formula & system & functional & remark & result \\
\hline
OH-terminated α-cristobalite SiO$_2$(101) bearing 4.9 single Si–OH groups per square nanometer & C atom (in a molecule with no bond to the surface; bonded to 4 C) of intact adsorbed tBuCOOH, coverage 0.61 per nm² & r²SCAN ΔSCF on r²SCAN+rVV10 geometries & not checked against measurements & core-level C 1s binding-energy shift (relative to C bonded to 4 C in gaseous tBuCOOH) -0.06 eV; initial-state part of the C 1s shift (relative to C bonded to 4 C in gaseous tBuCOOH) 0.55 eV; final-state (screening) part of the C 1s shift (relative to C bonded to 4 C in gaseous tBuCOOH) -0.61 eV \\
hydroxylated monoclinic HfO2(-111), with 2.3 terminal OH and 2.3 bridging OH per nm² & C atom (bonded to H, N and C; one of 2 alike) of intact adsorbed pyridine, coverage 0.76 per nm² & HSE06 ΔSCF on r²SCAN+rVV10 geometries & not checked against measurements & core-level C 1s binding-energy shift (relative to C bonded to H, N and C in gaseous pyridine) 0.06 eV \\
bare Mo(110) & C atom (in C2H6Si; bonded to 3 H and Si) of the adsorbed product of the step SiMe3* → SiMe2* + Me* (earlier: SiMe3(NMe2) dissociates at its bond to NMe2), coverage 0.89 per nm² & PBEsol ΔSCF on r²SCAN+rVV10 geometries & not checked against measurements; the product may have lower forms & C 1s binding energy plus the adsorbate-free surface's work function, minus the 1s binding energy of C bonded to 3 H and one Si in gas-phase Me3SiNMe2 -1.04 eV \\
silicon (Si) & (C$_{Si}$–Va$_{Si}$) defect complex, charge -2, atom: C with 3 Si at 1.86 to 1.87 Å, part of the defect & r²SCAN ΔSCF & such values missed their lab check; the ground state's spin is unsure; one k-point can split like atoms by about 0.3 eV & C 1s XPS chemical shift vs. C on the Si site (q = 0) -2.39 eV; C 1s BE shift due to initial-state effects, relative to the C-on-Si defect at q = 0 -2.34 eV; final-state screening term in ΔE$_B$(C 1s) relative to C_Si(q = 0) -0.05 eV \\
O(2×2)/Ru(0001) surface with hcp-site O at 1/4 ML coverage & C atom (in C7H9; bonded to 2 H and 2 C) of the adsorbed product of the step Ru(EtCp)2 → Ru(EtCp)* + EtCp*, coverage 0.99 per nm² & PBEsol ΔSCF on r²SCAN+rVV10 geometries & not checked against measurements; the product may have lower forms & core-level C 1s binding-energy shift (relative to C bonded to 2 H and 2 C in gaseous Ru(EtCp)2, after adding the adsorbate-free surface's work function) -0.38 eV \\
a-Al$_2$O$_3$ (7.2 OH/nm²) & C atom (bonded to O and Co; one of 2 alike) of intact adsorbed CoCp(CO)2, coverage 0.90 per nm² & PBEsol ΔSCF on r²SCAN+rVV10 geometries & not checked against measurements; one small patch, and a learned potential made the glass; the surface is metastable, as it has a lower form & core-level C 1s binding-energy shift (relative to C bonded to O and Co in gaseous CoCp(CO)2) 0.03 eV \\